Task: estimate the DFT-LDA result for Ca4TeSe3 (R-3m).
Answer: electron effective mass 0.35 m₀